{"compound": "clean Cu(111)", "system": "reaction Ru(tmm)(CO)3 → Ru(tmm)(CO)2* + CO* (Ru(tmm)(CO)3 = tricarbonyl(trimethylenemethane)ruthenium) at a full inhibitor layer of butanethiol (bound by BuSH → C4H9S* + ½ H2; 6.1 per nm²), 1.48 nm² periodic slab, gas held at 10 Pa", "method": "transition-state theory on r2SCAN+rVV10", "remark": "not checked against measurements; a structure isn't fully relaxed; a surface atom is drawn up, over an unknown barrier; from a constrained structure, not a true saddle; the final products' energy is unknown; the inhibitors move aside, over an unknown barrier; with estimated vibrations", "log10(net TOF / s⁻¹) at 150 °C, without competing reactions": -49.0, "log10(net TOF / s⁻¹) at 250 °C, without competing reactions": -39.9, "log10(net TOF / s⁻¹) at 350 °C, without competing reactions": -33.6}
{"compound": "amorphous SiO2 film surface with an areal OH density of 4.1/nm²", "system": "reaction O-H* + RuCpEt(CO)2 → O-Ru(C5H5)(CO)2* + C2H6 (RuCpEt(CO)2 = dicarbonyl(cyclopentadienyl)(ethyl)ruthenium) at a full inhibitor layer of bis(dimethylamino)dimethylsilane (bound by SiMe2(NMe2)2 + H* → SiC4H12N* + C2H7N; 2.1 per nm²), less one molecule per cell,, 1.45 nm² periodic slab, gas held at 10 Pa", "method": "transition-state theory on ωB97M-V//r2SCAN+rVV10", "remark": "not checked against measurements; one patch of a glass that a learned potential made; the reference layer relaxed to a lower form; the slab has a lower form; with estimated vibrations", "log10(net TOF / s⁻¹) at 150 °C, without competing reactions": -12.8, "log10(net TOF / s⁻¹) at 250 °C, without competing reactions": -10.6, "log10(net TOF / s⁻¹) at 350 °C, without competing reactions": -9.1}
{"compound": "amorphous RuO2 film on Ru(0001) bearing 3.8 OH/nm² (model of the native oxide on Ru)", "system": "reaction Hf(NMe2)4 → C8H23HfN4* + H* (by C-H scission; Hf(NMe2)4 = tetrakis(dimethylamido)hafnium) at a full inhibitor layer of bis(dimethylamino)dimethylsilane (bound by SiMe2(NMe2)2 + H* → SiC4H12N* + C2H7N; 1.9 per nm²), 1.57 nm² periodic slab, gas held at 10 Pa", "method": "transition-state theory on optB88-vdW//r2SCAN+rVV10", "remark": "not checked against measurements; its electronic state is in doubt; one patch of a glass that a learned potential made; with estimated vibrations", "log10(net TOF / s⁻¹) at 150 °C, without competing reactions": -4.6, "log10(net TOF / s⁻¹) at 250 °C, without competing reactions": -4.7, "log10(net TOF / s⁻¹) at 350 °C, without competing reactions": -4.8}
{"compound": "Si0.5Ge0.5(100):OH,H with OH on Si and H on Ge in each dimer, alternating sides along the row", "system": "reaction Ru(tmm)(CO)3 → Ru(tmm)(CO)2* + CO (Ru(tmm)(CO)3 = tricarbonyl(trimethylenemethane)ruthenium) at a full inhibitor layer of (dimethylamino)trimethylsilane (bound by SiMe3(NMe2) + H* → SiC3H9* + C2H7N; 3.3 per nm²), less one molecule per cell,, 1.22 nm² periodic slab, gas held at 10 Pa", "method": "transition-state theory on optB88-vdW//r2SCAN+rVV10", "remark": "not checked against measurements; a spectator ligand has slipped on or left its metal; from a constrained structure, not a true saddle; one random arrangement of the alloy; the constraint may raise the top; the true top may be higher; with estimated vibrations", "log10(net TOF / s⁻¹) at 150 °C, without competing reactions": -16.6, "log10(net TOF / s⁻¹) at 250 °C, without competing reactions": -13.8, "log10(net TOF / s⁻¹) at 350 °C, without competing reactions": -11.8}
{"compound": "bare TiN(100) slab", "system": "reaction Co(CO)3(NO) → Co(CO)3* + NO*, 1.16 nm² periodic slab, gas held at 10 Pa", "method": "transition-state theory on optB88-vdW//r2SCAN+rVV10", "remark": "r2SCAN+rVV10 missed its lab check on sticking probabilities; its electronic state is in doubt; the adsorbed molecule has a nearly broken bond; the product can fall back, so it assumes a further step that takes 1 s; the saddle may be that of another motion; with estimated vibrations", "log10(net TOF / s⁻¹) at 150 °C, without competing reactions": 0.4, "log10(net TOF / s⁻¹) at 250 °C, without competing reactions": 2.9, "log10(net TOF / s⁻¹) at 350 °C, without competing reactions": 3.4, "log10(net TOF / s⁻¹) at 450 °C, without competing reactions": 2.4}
{"compound": "bare TaN(100) (cubic, distorted)", "system": "reaction Mo(C6H6)2 → C12H11Mo* + H* (by C-H scission, on the surface's metal atoms), 1.54 nm² periodic slab, gas held at 10 Pa", "method": "transition-state theory on r2SCAN+rVV10", "remark": "this method missed its lab check on sticking probabilities; a lower, reacted state exists; a structure isn't fully relaxed; the ideal slab's distortion is peculiar to this cell; the saddle may be that of another motion; with estimated vibrations", "log10(net TOF / s⁻¹) at 150 °C, without competing reactions": -9.7, "log10(net TOF / s⁻¹) at 250 °C, without competing reactions": -7.2, "log10(net TOF / s⁻¹) at 350 °C, without competing reactions": -6.2, "log10(net TOF / s⁻¹) at 450 °C, without competing reactions": -5.4}
{"compound": "4H-SiC(0001), with one H on each top Si atom", "system": "reaction Si-H* + MoF6 → Si-F* + MoHF5, 0.98 nm² cell, gas at 10 Pa", "method": "transition-state theory on optB88-vdW//r2SCAN+rVV10", "remark": "r2SCAN+rVV10 missed its lab check on sticking probabilities; an electron probably moves on adsorption; on the hexagonally stacked one of this polytype's two terraces", "log10(net TOF / s⁻¹) at 150 °C, without competing reactions": -13.4, "log10(net TOF / s⁻¹) at 250 °C, without competing reactions": -10.8, "log10(net TOF / s⁻¹) at 350 °C, without competing reactions": -9.1, "log10(net TOF / s⁻¹) at 450 °C, without competing reactions": -7.8}
{"compound": "amorphous Al2O3 surface with 7.2 F atoms per nm²", "system": "reaction Hf(OtBu)4 → Hf(OtBu)3* + OtBu* (Hf(OtBu)4 = tetrakis(tert-butoxo)hafnium), 2.22 nm² periodic slab, gas held at 10 Pa", "method": "transition-state theory on optB88-vdW//r2SCAN+rVV10", "remark": "r2SCAN+rVV10 missed its lab check on sticking probabilities; a higher saddle may lie on the way; an unconfirmed saddle; includes a rearrangement of the surface; one patch of a glass that a learned potential made; the slab has a lower form; with estimated vibrations", "log10(net TOF / s⁻¹) at 150 °C, without competing reactions": 4.1, "log10(net TOF / s⁻¹) at 250 °C, without competing reactions": 4.0, "log10(net TOF / s⁻¹) at 350 °C, without competing reactions": 4.0, "log10(net TOF / s⁻¹) at 450 °C, without competing reactions": 4.0}
{"compound": "clean W(110)", "system": "reaction C6H5S* + H2O → PhSH + OH* at a full inhibitor layer of benzenethiol (bound by PhSH → C6H5S* + ½ H2; 2.0 per nm²), 1.48 nm² periodic slab, gas held at 10 Pa", "method": "transition-state theory on rev-vdW-DF2//r2SCAN+rVV10", "remark": "r2SCAN+rVV10 missed its lab check on layers' densities and losses; the loss may only thin the layer", "log10(net TOF / s⁻¹) at 150 °C, without competing reactions": -31.6, "log10(net TOF / s⁻¹) at 250 °C, without competing reactions": -24.0, "log10(net TOF / s⁻¹) at 350 °C, without competing reactions": -18.9, "log10(net TOF / s⁻¹) at 450 °C, without competing reactions": -15.2}
{"compound": "hydroxylated hexagonal La2O3(0001) (10.0 OH/nm²)", "system": "reaction O-H* + Ru(EtCp)2 → O-Ru(EtCp)* + EtCpH (Ru(EtCp)2 = bis(ethylcyclopentadienyl)ruthenium) at a full inhibitor layer of butanethiol (bound by BuSH + OH* → C4H9S* + H2O; 5.8 per nm²), less one molecule per cell,, 1.20 nm² periodic slab, gas held at 10 Pa", "method": "transition-state theory on r2SCAN+rVV10", "remark": "not checked against measurements; from a constrained structure, not a true saddle; the final products' energy is unknown; the slab has a lower form; the surface has many forms, and lower ones may exist; with estimated vibrations", "log10(net TOF / s⁻¹) at 150 °C, without competing reactions": -76.6, "log10(net TOF / s⁻¹) at 250 °C, without competing reactions": -62.3, "log10(net TOF / s⁻¹) at 350 °C, without competing reactions": -52.5}
{"compound": "bare C54-TiSi2(001)", "system": "reaction C5H13O2Si* → C3H7* + C2H6O2Si* at a full inhibitor layer of trimethoxy(propyl)silane (bound by Si(nPr)(OMe)3 → SiC5H13O2* + CH3O*; 1.3 per nm²), 1.57 nm² cell", "method": "transition-state theory on r2SCAN+rVV10", "remark": "this method missed its lab check on layers' densities and losses; other bonds change too; the product can fall back, so it assumes a further step that takes 1 s; the products may lie far above their lowest places; the slab has a lower form; with estimated vibrations", "log10(net TOF / s⁻¹) at 150 °C, without competing reactions": -10.6, "log10(net TOF / s⁻¹) at 250 °C, without competing reactions": -8.6}
{"compound": "Si(110), with one H on each top Si atom", "system": "reaction Si-H* + Ge2H6 → Si-GeH2(GeH3)* + H2, 1.25 nm² cell, gas at 10 Pa", "method": "transition-state theory on rev-vdW-DF2//r2SCAN+rVV10", "remark": "this method missed its lab check on sticking probabilities; a lower path may exist; with estimated vibrations", "log10(net TOF / s⁻¹) at 150 °C, without competing reactions": -24.8, "log10(net TOF / s⁻¹) at 250 °C, without competing reactions": -19.8, "log10(net TOF / s⁻¹) at 350 °C, without competing reactions": -16.4, "log10(net TOF / s⁻¹) at 450 °C, without competing reactions": -13.9}
{"compound": "clean Ru(0001)", "system": "reaction Ru(acac)3 → C15H20O6Ru* + H* (by C-H scission; Ru(acac)3 = tris(acetylacetonato)ruthenium) at a full inhibitor layer of butanethiol (bound by BuSH → C4H9S* + ½ H2; 5.7 per nm²), less one molecule per cell,, 1.57 nm² periodic slab, gas held at 10 Pa", "method": "transition-state theory on rev-vdW-DF2//r2SCAN+rVV10", "remark": "not checked against measurements; a product has no bond to the surface, and might desorb; assumes that the H is carried off; with estimated vibrations", "log10(net TOF / s⁻¹) at 150 °C, without competing reactions": -16.9, "log10(net TOF / s⁻¹) at 250 °C, without competing reactions": -15.0, "log10(net TOF / s⁻¹) at 350 °C, without competing reactions": -13.6}
{"compound": "wurtzite-phase ZnO(0001) hydroxylated to a coverage of 5.6 bridge-bonded OH per nm²", "system": "reaction Ru(EtCp)2 → Ru(EtCp)* + EtCp* (Ru(EtCp)2 = bis(ethylcyclopentadienyl)ruthenium) at a full inhibitor layer of aniline (bound by aniline + OH* → C6H6N* + H2O; 4.9 per nm²), 1.44 nm² periodic slab, gas held at 10 Pa", "method": "transition-state theory on rev-vdW-DF2//r2SCAN+rVV10", "remark": "not checked against measurements; from a constrained structure, not a true saddle; the final products' energy is unknown; the polar slab has an unscreened field; with estimated vibrations", "log10(net TOF / s⁻¹) at 150 °C, without competing reactions": -107.5, "log10(net TOF / s⁻¹) at 250 °C, without competing reactions": -87.1, "log10(net TOF / s⁻¹) at 350 °C, without competing reactions": -73.2}
{"compound": "beta-Si3N4 (0001) with 6.0 OH and 6.0 NH groups per nm²", "system": "reaction N-H* + Mo(PhEt)2 → N-Mo(PhEt)(PhEt·H)* (Mo(PhEt)2 = bis(ethylbenzene)molybdenum), 1.50 nm² periodic slab, gas held at 10 Pa", "method": "transition-state theory on HSE06-D3(BJ)//r2SCAN+rVV10", "remark": "r2SCAN+rVV10 missed its lab check on sticking probabilities; a lower path may exist; a structure isn't fully relaxed; its electronic state is in doubt; the path runs on past a lower product; the product can fall back, so it assumes a further step that takes 1 s; the slab has a lower form; with estimated vibrations", "log10(net TOF / s⁻¹) at 150 °C, without competing reactions": -60.5, "log10(net TOF / s⁻¹) at 250 °C, without competing reactions": -51.8, "log10(net TOF / s⁻¹) at 350 °C, without competing reactions": -45.9, "log10(net TOF / s⁻¹) at 450 °C, without competing reactions": -41.6}
{"compound": "hydroxylated monoclinic HfO2(-111), with 2.3 terminal OH and 2.3 bridging OH per nm²", "system": "reaction Mo(CO)6 → MoC6O6* (in which the surface's O-H bond parts), 1.31 nm² cell, gas at 10 Pa", "method": "transition-state theory on r2SCAN+rVV10", "remark": "this method missed its lab check on sticking probabilities; the product can fall back, so it assumes a further step that takes 1 s", "log10(net TOF / s⁻¹) at 150 °C, without competing reactions": -2.1, "log10(net TOF / s⁻¹) at 250 °C, without competing reactions": -4.6, "log10(net TOF / s⁻¹) at 350 °C, without competing reactions": -6.3, "log10(net TOF / s⁻¹) at 450 °C, without competing reactions": -7.5}
{"compound": "clean Pt(111)", "system": "reaction Ru(tmm)(CO)3 → C7H5O3Ru* + H* (by C-H scission; Ru(tmm)(CO)3 = tricarbonyl(trimethylenemethane)ruthenium) at a full inhibitor layer of 3-hexyne (bound by hexyne → C6H9* + ½ H2; 3.0 per nm²), 1.67 nm² periodic slab, gas held at 10 Pa", "method": "transition-state theory on optB88-vdW//r2SCAN+rVV10", "remark": "not checked against measurements; an unconfirmed saddle; assumes that the H is carried off; with estimated vibrations", "log10(net TOF / s⁻¹) at 150 °C, without competing reactions": -27.6, "log10(net TOF / s⁻¹) at 250 °C, without competing reactions": -22.7, "log10(net TOF / s⁻¹) at 350 °C, without competing reactions": -19.4}
{"compound": "wurtzite CoO(0001) with 5.7 bridging OH per nm² (a model of native cobalt oxide)", "system": "reaction Ru(tmm)(CO)3 → C7H5O3Ru* + H* (by C-H scission, and then H2O leaves to the gas; Ru(tmm)(CO)3 = tricarbonyl(trimethylenemethane)ruthenium) at a full inhibitor layer of ethanol (bound by EtOH + OH* → C2H5O* + H2O; 5.7 per nm²), less one molecule per cell,, 1.40 nm² periodic slab, gas held at 10 Pa", "method": "transition-state theory on optB88-vdW//r2SCAN+rVV10", "remark": "not checked against measurements; from a constrained structure, not a true saddle; other bonds change too; the inhibitors move aside, over an unknown barrier; this method nearly closes the oxide's gap; with estimated vibrations", "log10(net TOF / s⁻¹) at 150 °C, without competing reactions": -21.9, "log10(net TOF / s⁻¹) at 250 °C, without competing reactions": -17.2, "log10(net TOF / s⁻¹) at 350 °C, without competing reactions": -14.1}
{"compound": "amorphous MoO3 with 4.1 OH per nm² (a model of molybdenum's native oxide)", "system": "reaction [C5H4N]H* + Ru(EtCp)2 → [C5H4N]Ru(EtCp)* + EtCpH (Ru(EtCp)2 = bis(ethylcyclopentadienyl)ruthenium) at a full inhibitor layer of pyridine (bound by pyridine → C5H4N* + H*; 2.0 per nm²), less one molecule per cell,, 1.46 nm² cell, gas at 10 Pa", "method": "transition-state theory on r2SCAN+rVV10", "remark": "not checked against measurements; a structure isn't fully relaxed; from a constrained structure, not a true saddle; one patch of a glass that a learned potential made; the separated products may be too high; with estimated vibrations", "log10(net TOF / s⁻¹) at 150 °C, without competing reactions": -27.3, "log10(net TOF / s⁻¹) at 250 °C, without competing reactions": -22.3, "log10(net TOF / s⁻¹) at 350 °C, without competing reactions": -18.9}
{"compound": "AlN(0001), with NH2 on three in four of the top Al atoms and NH3 on the rest, carrying the product of Mo(PhEt)2 → Mo(PhEt)* + PhEt", "system": "reaction Mo(PhEt)* + H2 → Mo(H2)* + PhEt (with the co-reactant's H-H bond parted), 1.00 nm² periodic slab, gas held at 10 Pa", "method": "transition-state theory on rev-vdW-DF2//r2SCAN+rVV10", "remark": "not checked against measurements; a lower path may exist; from a constrained structure, not a true saddle; its electronic state is in doubt; the polar slab has an unscreened field; the precursor's own reaction is doubtful; with estimated vibrations", "log10(net TOF / s⁻¹) at 150 °C, without competing reactions": -16.2, "log10(net TOF / s⁻¹) at 250 °C, without competing reactions": -11.3, "log10(net TOF / s⁻¹) at 350 °C, without competing reactions": -8.0, "log10(net TOF / s⁻¹) at 450 °C, without competing reactions": -5.7}
{"compound": "clean CoSi2(111) terminated by a Si-Co-Si trilayer", "system": "reaction Hf(NMe2)4 → C8H23HfN4* + H* (by C-H scission; Hf(NMe2)4 = tetrakis(dimethylamido)hafnium) at a full inhibitor layer of butanethiol (bound by BuSH → C4H9S* + H*; 3.6 per nm²), less one molecule per cell,, 1.10 nm² periodic slab, gas held at 10 Pa", "method": "transition-state theory on optB88-vdW//r2SCAN+rVV10", "remark": "not checked against measurements; assumes that the H is carried off; other bonds change too; with estimated vibrations", "log10(net TOF / s⁻¹) at 150 °C, without competing reactions": -11.8, "log10(net TOF / s⁻¹) at 250 °C, without competing reactions": -10.9, "log10(net TOF / s⁻¹) at 350 °C, without competing reactions": -10.5}
{"compound": "clean Co(0001)", "system": "reaction Ru(tmm)(CO)3 → C7H5O3Ru* + H* (by C-H scission; Ru(tmm)(CO)3 = tricarbonyl(trimethylenemethane)ruthenium) at a full inhibitor layer of butylphosphonic acid (bound by BuPO3H2 → PC4H10O3* + ½ H2; 5.4 per nm²), less one molecule per cell,, 1.47 nm² periodic slab, gas held at 10 Pa", "method": "transition-state theory on optB88-vdW//r2SCAN+rVV10", "remark": "not checked against measurements; an unconfirmed saddle; assumes that the H is carried off; the inhibitors move aside, over an unknown barrier; the top may be a constrained point on the way into the layer; with estimated vibrations", "log10(net TOF / s⁻¹) at 150 °C, without competing reactions": -20.6, "log10(net TOF / s⁻¹) at 250 °C, without competing reactions": -17.0, "log10(net TOF / s⁻¹) at 350 °C, without competing reactions": -14.6}